Computed values

- Ni3Mo [R-3m]: MACE-MPA-0 (machine-learned potential) (remark: without LO-TO splitting) highest Γ-point phonon frequency 219 cm⁻¹
- AgScSe2 [P-3m1], at 3 GPa: DFT-PBEsol (remark: without LO-TO splitting) highest Γ-point phonon frequency 272 cm⁻¹